First-principles data

[LDA] In3GaAl4N8 (space group P3m1), P dopant on a N site (site 2 of 8), 1/32 substitution (remark: doubtful: it includes the strain energy of another functional's geometry): ΔE_sub = 1.75 eV
[HISS] Sr2ZrSnO6 (space group P2_1/c), (0 1 0) surface plane, t_film = 8.7 Å: VBM depth below vacuum = 7.50 eV
[r²SCAN] Ni5InSn2 (space group Cmmm): density of states within about 0.4 eV of the Fermi energy = 0.589 states/eV per atom, formation energy referenced to the Cmmm phases of Ni5In3 and Ni5Sn3 = -4.376 meV atom⁻¹
[HSE06] α-Al2O3 (space group R-3c), Au substituting for Al, 1 in 16: theoretical widest band gap in the vicinity of the Fermi level = 3.204 eV, theoretical energy separation between the highest filled and lowest empty states = 2.520 eV, net magnetic moment of the simulation cell (spin only) = 2 μ_B, maximum local spin moment = 0.932 μ_B [lab value: undoped Al2O3 (hR10, R-3c): band gap 8.7 eV (ceramic, >99% purity)]
[r²SCAN] V4Mo5 (space group I4/mmm), (1 1 0) surface plane, t_film = 6.5 Å: density of states within about 0.2 eV of the Fermi energy = 1.096 states/eV per atom
[GGA-PBEsol] Y2Cr3Al (space group R-3m): theoretical band-gap energy = 0.00 eV
[HSE06] Ta3WIr4 (space group Pmmm), Ag dopant on an Ir site (next to 4 Ir and 8 Ta), 1/16 substitution: density of states within about 0.4 eV of the Fermi energy = 0.455 states/eV per atom
[r²SCAN] zinc-blende mercury sulfide, Pb dopant on a Hg site, 6.25% Pb doping: unit-cell parameter a = 5.965 angstrom, average distance from the dopant site to its 4 nearest neighbors = 2.810 angstrom, relative change in mean atomic volume = 1.876 %